First-principles data

clean (110) surface of tungsten, MoOF4 adsorbed on a full inhibitor layer of (dimethylamino)trimethylsilane (bound by SiMe3(NMe2) → SiC5H14N* + ½ H2; 2.0 per nm²), less one molecule per cell,, cell footprint 1.48 nm², gas pressure set to 10 Pa by transition-state theory on r2SCAN+rVV10 (remark: not checked against measurements; with estimated vibrations) => log10 of the equilibrium fractional coverage by the intact molecule at 400 °C, ignoring reactions 0.0
β-Si3N4(0001) with 6.0 OH and 6.0 NH per nm², (1-ethyl-1,4-cyclohexadiene)(ethylbenzene)ruthenium adsorbed, 1.50 nm² cell, gas at 10 Pa by transition-state theory on optB88-vdW//r2SCAN+rVV10 (remark: not checked against measurements; the slab has a lower form) => log10 of the equilibrium fractional coverage by the intact molecule at 250 °C, ignoring reactions -5.3
bare Cu(111), dichlorobis(cyclopentadienyl)hafnium adsorbed on a full inhibitor layer of butanethiol (bound by BuSH → C4H9S* + ½ H2; 6.1 per nm²), 1.48 nm² cell, gas at 10 Pa by transition-state theory on r2SCAN+rVV10 (remark: not checked against measurements; with estimated vibrations) => log10 of the equilibrium fractional coverage by the intact molecule at 250 °C, ignoring reactions -10.3
bare Ru(0001), (dimethylamino)dimethyl(octyl)silane adsorbed, 1.57 nm² cell, gas at 10 Pa by transition-state theory on optB88-vdW//r2SCAN+rVV10 (remark: not checked against measurements; crowded by its periodic images) => log10 of the equilibrium fractional coverage by the intact molecule at 250 °C, ignoring reactions 0.0
bare Mo(110), trimethoxy(propyl)silane adsorbed, 1.12 nm² cell, gas at 10 Pa by transition-state theory on r2SCAN+rVV10 (remark: the adsorbed molecule has a nearly broken bond) => log10 of the equilibrium fractional coverage by the intact molecule at 250 °C, ignoring reactions 0.0
Ru(0001) surface covered by disordered RuO<sub>2</sub> with 3.8 OH/nm² (Ru native-oxide model), MoOCl4 adsorbed, cell footprint 1.57 nm², gas pressure set to 10 Pa by transition-state theory on rev-vdW-DF2//r2SCAN+rVV10 (remark: not checked against measurements; includes a rearrangement of the surface; its electronic state is in doubt; one patch of a glass that a learned potential made; with estimated vibrations) => log10 of the equilibrium fractional coverage by the intact molecule at 250 °C, ignoring reactions 0.0
amorphous SiO2 with 4.1 OH per nm², HfCl4 adsorbed on a full inhibitor layer of butylphosphonic acid (bound by BuPO3H2 + OH* → PC4H10O3* + H2O; 3.4 per nm²), less one molecule per cell,, 1.45 nm² cell, gas at 10 Pa by transition-state theory on r2SCAN+rVV10 (remark: not checked against measurements; one patch of a glass that a learned potential made; the slab has a lower form; with estimated vibrations) => log10 of the equilibrium fractional coverage by the intact molecule at 250 °C, ignoring reactions 0.0
wz-CoO(0001) with 5.7 bridging OH nm⁻², as a model of the native oxide on cobalt, bis(cyclopentadienyl)ruthenium adsorbed, cell footprint 1.40 nm², gas pressure set to 10 Pa by transition-state theory on r2SCAN+rVV10 (remark: not checked against measurements) => log10 of the equilibrium fractional coverage by the intact molecule at 250 °C, ignoring reactions -5.7
hydroxylated monoclinic ZrO2(-111), with 4.5 bridging OH per nm², HfCl4 adsorbed on a full inhibitor layer of butanethiol (bound by BuSH + OH* → C4H9S* + H2O; 3.0 per nm²), 1.33 nm² cell, gas at 10 Pa by transition-state theory on r2SCAN+rVV10 (remark: not checked against measurements; with estimated vibrations) => log10 of the equilibrium fractional coverage by the intact molecule at 250 °C, ignoring reactions 0.0
bare TiN(100), (2,4-dimethylpentadienyl)(ethylcyclopentadienyl)ruthenium adsorbed on a full inhibitor layer of butanal (bound by butanal → C4H7O* + ½ H2; 5.6 per nm²), 1.78 nm² cell, gas at 10 Pa by transition-state theory on optB88-vdW//r2SCAN+rVV10 (remark: not checked against measurements; with estimated vibrations) => log10 of the equilibrium fractional coverage by the intact molecule at 250 °C, ignoring reactions -7.6
amorphous Al<sub>2</sub>O<sub>3</sub> surface bearing 7.2 OH groups per nm², H2 adsorbed on a full inhibitor layer of hexamethyldisilazane (bound by SiMe3(NHSiMe3) + H* → SiC3H9* + SiC3H11N; 2.7 per nm²), cell footprint 1.11 nm², gas pressure set to 10 Pa by transition-state theory on optB88-vdW//r2SCAN+rVV10 (remark: r2SCAN+rVV10 missed its lab check on layers' densities and losses; one patch of a glass that a learned potential made; the slab has a lower form) => log10 of the equilibrium fractional coverage by the intact molecule at 250 °C, ignoring reactions -7.9
amorphous TiO<sub>2</sub> surface bearing 4.1 OH groups per nm², MoCl5 adsorbed on a full inhibitor layer of bis(dimethylamino)dimethylsilane (bound by SiMe2(NMe2)2 + H* → SiC4H12N* + C2H7N; 2.0 per nm²), less one molecule per cell,, cell footprint 1.46 nm², gas pressure set to 10 Pa by transition-state theory on rev-vdW-DF2//r2SCAN+rVV10 (remark: not checked against measurements; one patch of a glass that a learned potential made; with estimated vibrations) => log10 of the equilibrium fractional coverage by the intact molecule at 400 °C, ignoring reactions -4.2
bare Pt(111), aniline adsorbed, 1.07 nm² cell, gas at 10 Pa by transition-state theory on rev-vdW-DF2//r2SCAN+rVV10 (remark: this method missed its lab check on desorption; its electronic state is in doubt) => log10 of the equilibrium fractional coverage by the intact molecule at 250 °C, ignoring reactions 0.0
Si(100)-(2×1), with one H on each dimer atom, carrying the product of Si-H* + MoCl5 → Si-MoCl4* + HCl, H2 adsorbed, 1.18 nm² cell, gas at 10 Pa by transition-state theory on HSE06-D3(BJ)//r2SCAN+rVV10 (remark: not checked against measurements) => log10 of the equilibrium fractional coverage by the intact molecule at 250 °C, ignoring reactions -7.0
model native oxide of Mo: a-MoO<sub>3</sub>, 4.1 OH nm⁻², HfCl4 adsorbed on a full inhibitor layer of acetic acid (bound by AcOH + OH* → C2H3O2* + H2O; 4.1 per nm²), cell footprint 1.46 nm², gas pressure set to 10 Pa by transition-state theory on rev-vdW-DF2//r2SCAN+rVV10 (remark: not checked against measurements; a structure isn't fully relaxed; one patch of a glass that a learned potential made; the reference layer relaxed to a lower form; with estimated vibrations) => log10 of the equilibrium fractional coverage by the intact molecule at 250 °C, ignoring reactions -3.9
amorphous HfO<sub>2</sub> surface bearing 6.7 OH groups per nm², HfCl4 adsorbed on a full inhibitor layer of butanethiol (bound by BuSH + OH* → C4H9S* + H2O; 3.3 per nm²), cell footprint 1.19 nm², gas pressure set to 10 Pa by transition-state theory on ωB97M-V//r2SCAN+rVV10 (remark: not checked against measurements; one patch of a glass that a learned potential made; with estimated vibrations) => log10 of the equilibrium fractional coverage by the intact molecule at 250 °C, ignoring reactions 0.0
Si0.5Ge0.5(100), with OH on each dimer's Si and H on its Ge, on alternate sides of the row, butanethiol adsorbed, 1.22 nm² cell, gas at 10 Pa by transition-state theory on HSE06-D3(BJ)//r2SCAN+rVV10 (remark: not checked against measurements; one random arrangement of the alloy) => log10 of the equilibrium fractional coverage by the intact molecule at 250 °C, ignoring reactions -6.8
OH-covered Cu<sub>2</sub>O(100) (5.6 bridging OH per nm²), a model for native Cu oxide, bis(ethylcyclopentadienyl)ruthenium adsorbed on a full inhibitor layer of butanethiol (bound by BuSH + OH* → C4H9S* + H2O; 5.6 per nm²), cell footprint 1.43 nm², gas pressure set to 10 Pa by transition-state theory on rev-vdW-DF2//r2SCAN+rVV10 (remark: not checked against measurements; crowded by its periodic images; with estimated vibrations) => log10 of the equilibrium fractional coverage by the intact molecule at 250 °C, ignoring reactions -10.6
amorphous Ta<sub>2</sub>O<sub>5</sub> surface bearing 4.7 OH groups per nm², tricarbonyl(trimethylenemethane)ruthenium adsorbed on a full inhibitor layer of (dimethylamino)trimethylsilane (bound by SiMe3(NMe2) + H* → SiC3H9* + C2H7N; 3.9 per nm²), less one molecule per cell,, cell footprint 1.27 nm², gas pressure set to 10 Pa by transition-state theory on HSE06-D3(BJ)//r2SCAN+rVV10 (remark: not checked against measurements; one patch of a glass that a learned potential made; the slab has a lower form; with estimated vibrations) => log10 of the equilibrium fractional coverage by the intact molecule at 250 °C, ignoring reactions -9.2